Calculated properties

[DFT (PBEsol)] Zr₂SeS in Pc: formation energy = -1.62 eV/atom